Simulation summary

| Compound | Space group | System | expt. | Method | Remark | Result |
|---|---|---|---|---|---|---|
| lead zirconium titanium oxide Pb2ZrTiO6 | Cm | -4.5% biaxial strain parallel to (010) | - | HISS | - | frequency of the lowest Γ-point optical mode (negative values denote imaginary frequencies) 15.89 1/cm |
| GaAlAsBi | Pmc21 | - | - | DFT-PBEsol | - | frequency of the lowest Γ-point optical mode (negative values denote imaginary frequencies) 32.18 1/cm; lattice thermal conductivity (κ_xx + κ_yy + κ_zz)/3 at 300 K 8.530 W m-1 K-1; average lattice thermal conductivity of the isotopically pure crystal at 300 K 8.566 W m-1 K-1 |
| magnesium selenide MgSe2 | Pnnm | - | - | PET-OMAD-S (machine-learned potential) | - | frequency of the lowest Γ-point optical mode (negative values denote imaginary frequencies) 33.59 1/cm |
| LaAgMgCd4 intermetallic | P4/mmm | - | - | HSE12s | - | frequency of the lowest Γ-point optical mode (negative values denote imaginary frequencies) 26.12 1/cm |
| K2Cd2F4BrCl | I4mm | - | - | r2SCAN+D4 | - | frequency of the lowest Γ-point optical mode (negative values denote imaginary frequencies) 59.57 1/cm; one-third of the trace of the high-frequency dielectric tensor 2.475; directionally averaged long-wavelength refractive index 1.573; birefringence (n_e − n_o) 0.079 |
| barium strontium silver germanide BaSrAgGe | R3m | - | - | PET-MAD-S 1.6 (machine-learned potential) | - | frequency of the lowest Γ-point optical mode (negative values denote imaginary frequencies) 67.38 1/cm |
| B2 MnPd | Pm-3m | -1% biaxial strain in the (110) plane | - | PET-OMat-S (machine-learned potential) | not the ground state | frequency of the lowest Γ-point optical mode (negative values denote imaginary frequencies) 191.9 1/cm |
| Ag2Sc2S3Se | C2 | +1% biaxial strain parallel to (001) | - | DFT-PBEsol | - | frequency of the lowest Γ-point optical mode (negative values denote imaginary frequencies) 18.06 1/cm; one-third of the trace of the high-frequency dielectric tensor 7.165; directionally averaged long-wavelength refractive index 2.677 |
| platinum nickel silicide PtNi2Si3 | P4/mmm | - | - | DFT (r2SCAN) | - | frequency of the lowest Γ-point optical mode (negative values denote imaginary frequencies) 20.31 1/cm |
| indium gallium aluminum phosphide InGa3Al2P6 | Pmm2 | - | - | DFT-PBEsol | - | frequency of the lowest Γ-point optical mode (negative values denote imaginary frequencies) 62.53 1/cm |
| Y3Co2Ga intermetallic | P4/mmm | -1.5% biaxial strain parallel to (001) | - | hybrid DFT (HSE06) | - | frequency of the lowest Γ-point optical mode (negative values denote imaginary frequencies) 87.23 1/cm |
| Ca3SiO5 | P-43m | using the Ca3GeO5 cell parameters | unstrained Ca3SiO5 (alite): refractive index = 1.718 (at 589 nm); unstrained Ca3SiO5 (hatrurite, R3m): size of the birefringence = 0.006 (at 589 nm, approximate value, natural mineral) | DFT (LDA) | - | frequency of the lowest Γ-point optical mode (negative values denote imaginary frequencies) 158.3 1/cm; one-third of the trace of the high-frequency dielectric tensor 3.365; directionally averaged long-wavelength refractive index 1.834; birefringence (n_e − n_o) 0.000 |
| yttrium gold silicide YAu2Si2 | I4/mmm | - | - | PET-MAD-S 1.6 (machine-learned potential) | - | frequency of the lowest Γ-point optical mode (negative values denote imaginary frequencies) 35.41 1/cm |
| Au3CuAg2 intermetallic | C2/m | ε_[010] = +3%, uniaxial | - | DFT-PBEsol | - | frequency of the lowest Γ-point optical mode (negative values denote imaginary frequencies) 63.95 1/cm |
| TiSi3C4 | Amm2 | -2% biaxial strain in the (001) plane | - | DFT (r2SCAN) | - | frequency of the lowest Γ-point optical mode (negative values denote imaginary frequencies) 186.1 1/cm; lattice thermal conductivity (κ_xx + κ_yy + κ_zz)/3 at 300 K 140.1 W m-1 K-1; average lattice thermal conductivity of the isotopically pure crystal at 300 K 156.5 W m-1 K-1 |
| Sr2CoIrIn4 intermetallic | Amm2 | - | - | hybrid DFT (HSE06) | - | frequency of the lowest Γ-point optical mode (negative values denote imaginary frequencies) 71.93 1/cm |